Computed values

Crystal	Space group	Case	Method	Result	experimental value
Ag₃PS₄	No. 31	-	derived from HSE06, and from the study of doping limits (r2SCAN+rVV10, against HSE06's band edges)	width of the Fermi-level window between the doping limits 1.43 eV	-
Rb₃SnO₃(NH₂)	No. 2	-	r²SCAN	magnetic moment per atom 0.00 μ_B/atom	-
η-carbide-type Mo₃Co₃N	-	neutral missing nitrogen atom, N-rich	r²SCAN	energy of formation 2.28 eV	-
NiIrSb6	C2/m	(100) surface, no spin	r2SCAN+rVV10	surface formation energy 0.87 J m⁻²	-
ZrNi₄Sn(100)	No. 216	-	r²SCAN	electron work function 3.81 eV	-
hollandite-type KAlTi₃O₈(100)	No. 8	-	r²SCAN	surface formation energy 0.63 J m⁻²	-
Ni₅GaAl₂(114)	No. 139	no spin	r²SCAN	surface formation energy 1.84 J m⁻²	-
wolframite-type InVO4	P2/c	-	HSE06 with spin-orbit coupling where it matters, over all directions	me* 2.16 m₀	-
GaSb	No. 129	-	r2SCAN+rVV10	calculated density 6.17 g/cm^3; formation energy ΔEcp relative to the most competing phases 239 meV atom⁻¹; atomization energy per atom 2.88 eV atom⁻¹; density of states at the Fermi level 0.27 per eV per atom	GaSb (F-43m): density = 5.619 g/cm³ (single crystal, 293 K); GaSb (zincblende, F-43m): cohesive energy = 3 eV per atom
TmPt₂Cu(111)	No. 123	sites: 1	RPA, on RPBE's structures	E_ads(O) from the RPA -0.18 eV; adsorption energy of CO in the random phase approximation -1.00 eV; E_ads(O) − E_ads(CO) (RPA) 0.81 eV	-
Cr2AlC MAX phase	P63/mmc	-	r²SCAN	calculated density 5.27 g/cm^3; formation energy ΔEcp relative to the most competing phases -7 meV atom⁻¹; atomization energy per atom 4.68 eV atom⁻¹; density of states at the Fermi level 0.43 per eV per atom	density = 5.24 g/cm³ (theoretical density from lattice parameters)
Cs₂Cu₂SnTe₄	No. 72	-	r2SCAN+rVV10	magnetic moment per atom 0.00 μ_B/atom	-
AgAl3As2Te2	C2	(10-1) surface	r²SCAN	r²SCAN adsorption energy E_ads of molecularly adsorbed H₂ -0.07 eV	-
Ag₈Hg₁₆In₇TcSe₃₂	No. 1	-	r2SCAN+rVV10	formation energy -0.31 eV atom⁻¹	-
Co₇Si₁₆As(331)	No. 225	no spin	r²SCAN	surface formation energy 1.53 J m⁻²	-
Sr3Si2As4	C2/c	-	r2SCAN+rVV10	calculated density 4.27 g/cm^3; formation energy ΔEcp relative to the most competing phases -55 meV atom⁻¹; atomization energy per atom 4.09 eV atom⁻¹	-